Relaxed structures from a DFT study of the reaction C3H9OSi* + H* → C3H10OSi at a full inhibitor layer of (dimethylamino)trimethylsilane (bound by SiMe3(NMe2) + H* → SiC3H9* + C2H7N; 2.5 per nm²) on a disordered RuO2 layer on Ru(0001), with 3.8 OH per nm² (a model of ruthenium's native oxide)

They can include metastable forms and reference structures, such as a clean host or a free molecule. Learned potentials proposed many of the starting structures, and made any amorphous part.

A slab (C9H28O34Ru91Si3, net moment 1.7 μB), relaxed in r2SCAN+rVV10 with the first 25 atoms held:
165
Lattice="13.485 0 0 -6.7425 11.6784 0 0 0 27.5" pbc="T T F"
Ru 1.348 0.779 6
Ru 4.045 0.779 6
Ru 6.742 0.779 6
Ru 9.439 0.779 6
Ru 12.136 0.779 6
Ru 0 3.114 6
Ru 2.697 3.114 6
Ru 5.394 3.114 6
Ru 8.091 3.114 6
Ru 10.788 3.114 6
Ru -1.349 5.45 6
Ru 1.348 5.45 6
Ru 4.045 5.45 6
Ru 6.742 5.45 6
Ru 9.439 5.45 6
Ru -2.697 7.786 6
Ru 0 7.786 6
Ru 2.697 7.786 6
Ru 5.394 7.786 6
Ru 8.091 7.786 6
Ru -4.046 10.121 6
Ru -1.349 10.121 6
Ru 1.348 10.121 6
Ru 4.045 10.121 6
Ru 6.742 10.121 6
Ru 5.389 1.559 8.033
Ru 1.344 3.896 8.028
Ru 9.432 3.883 8.011
Ru -2.675 6.235 8.021
Ru -0.014 6.247 8.034
Ru 8.073 6.242 8.049
Ru -4.038 8.535 8.026
Ru 1.357 8.572 8.042
Ru 6.743 8.559 8.012
Ru -5.388 10.917 8.025
Ru -2.694 10.902 8.041
Ru 0 1.548 8.057
Ru 8.096 1.549 8.071
Ru 10.784 1.545 8.071
Ru 2.677 1.566 8.076
Ru -1.355 3.897 8.055
Ru 4.038 3.902 8.053
Ru 6.743 3.88 8.056
Ru 2.734 6.239 8.051
Ru 5.411 6.207 8.074
Ru -1.343 8.578 8.066
Ru 4.075 8.588 8.071
Ru -0.013 10.893 8.077
Ru 2.704 10.885 8.104
Ru 5.386 10.916 8.065
Ru 9.451 5.436 10.015
Ru 1.358 5.521 10.028
Ru -4.06 10.124 10.035
Ru 4.044 0.847 10.127
Ru 6.695 0.762 10.132
Ru 5.368 3.085 10.109
Ru 8.114 3.072 10.106
Ru 10.743 3.097 10.055
Ru -0.024 3.192 10.069
Ru 2.625 3.168 10.149
Ru 6.784 5.358 10.142
Ru 5.437 7.69 10.145
Ru -2.668 7.782 10.116
Ru 0.003 7.8 10.121
Ru 2.791 7.78 10.116
Ru 8.186 7.796 10.118
Ru 6.799 10.252 10.067
Ru 1.305 0.811 10.162
Ru 12.163 0.82 10.176
Ru 9.44 0.857 10.193
Ru -1.288 5.444 10.158
Ru 4.113 5.442 10.157
Ru 1.245 10.033 10.168
Ru -1.36 10.121 10.176
Ru 4.248 10.039 10.271
O 2.647 10.767 11.362
O -0.549 4.241 11.75
O 8.96 2.273 11.883
O 9.58 5.151 11.918
O 1.292 6.008 12.01
O 5.721 7.323 12.045
O 6.685 0.576 12.076
O 4.02 1.18 12.062
O 2.299 3.391 12.123
O 8.526 7.747 12.095
O 3.098 7.853 12.097
O -2.362 10.205 12.145
O 1.218 0.963 12.186
O 11.855 1.082 12.201
Ru 6.814 8.891 12.247
O 5.039 9.896 12.235
Ru -3.979 11.427 12.245
O 6.971 4.793 12.287
Ru 4.176 3.157 12.406
Ru 6.457 11.319 12.396
Ru 6.936 2.502 12.5
O 4.249 5.184 12.455
Ru -2.853 8.231 12.638
Ru -2.096 5.535 12.676
Ru -0.118 7.448 12.669
Ru 1.881 9.293 12.677
Ru -0.468 10.435 12.789
O -5.428 10.246 12.905
Ru 0.887 4.475 13.144
Ru 8.342 5.949 13.184
O 11.051 3.735 13.339
Ru 2.765 6.359 13.291
Ru 5.89 5.968 13.492
O 5.418 2.732 13.623
O -1.217 8.706 13.59
O -3.303 6.678 13.715
Ru 12.033 2.089 13.824
Ru 9.307 2.838 13.802
O -0.475 5.812 13.753
O 1.439 7.753 13.839
O 1.049 10.462 13.844
O 0.113 2.955 13.987
O 7.824 1.81 14.113
O 8.605 4.425 14.29
O 7.192 7.133 14.252
O 12.818 0.277 14.382
O 4.371 6.928 14.444
O 2.203 4.903 14.653
H 4.174 9.505 14.729
O 10.576 2.018 14.964
O 6.025 4.829 15.029
H 4.323 6.58 15.346
H 3.298 10.94 15.309
H 7.139 9.08 15.36
C 4.095 10.231 15.546
Si 5.725 11.105 15.78
H -5.405 10.409 16.048
H -0.709 5.179 16.052
C 7.113 9.901 16.079
Si 1.766 4.986 16.285
H 8.443 6.681 16.326
H -0.24 3.511 16.43
H 3.799 9.685 16.447
H 9.145 5.073 16.545
H 1.187 7.352 16.468
H 7.333 2.614 16.6
C -0.015 4.559 16.621
Si 6.63 4.96 16.575
H 2.929 7.238 16.616
H 3.866 3.741 16.67
H 2.451 2.707 16.819
C 8.322 5.724 16.834
C 1.996 6.742 16.88
H 11.619 1.374 17.094
C 2.853 3.694 17.069
H 7.004 9.456 17.073
C 12.42 0.641 17.194
H 5.698 2.731 17.234
C 6.674 3.217 17.23
H 5.538 7.109 17.166
H -0.114 1.173 17.278
H 4.449 5.769 17.585
C 5.491 6.087 17.558
H -0.194 4.746 17.685
H 8.405 5.912 17.91
H 1.914 6.768 17.971
H 12.264 0.101 18.133
H 7.068 3.201 18.25
H 2.901 3.771 18.158
H 5.839 6.136 18.594
